Computed values

Formula	Symmetry	Case	Theory	Mean NN distance [Å]	Height difference between the highest and lowest nuclei in the film [Å]	Minimum nearest-neighbour distance [Å]
tetragonal ReLaK2N4 (100) surface	I-4	9.1 Å thick layer	r²SCAN	2.116	7.877	1.763